First-principles data

[r2SCAN+rVV10] cubic ordered In0.75Al0.25Bi (space group P-43m): G = 10 GPa, Young's modulus E = 26 GPa
[r2SCANh] monoclinic V2O3: maximum atomic magnetic moment μ_max = 1.45 Bohr magnetons, μ_0M = 0.00 T, E(lowest non-FM order) − E(FM) = -29 meV per magnetic atom [experimental value: ordered moment = 1.2 μB (monoclinic, for V, antiferromagnetic phase)]
[DFT-r2SCAN] orthorhombic Hf3SiC (space group Cmcm): crystallographic density D_x = 11.65 g/cm^3, energy relative to competing phases = 40 meV atom⁻¹, cohesive energy = 7.14 eV/atom, density of states at the Fermi energy = 0.47 per eV per atom
[r2SCAN+rVV10] CdSiP2 chalcopyrite: bulk modulus = 86 GPa [experimental value: bulk modulus = 97 GPa (chalcopyrite)]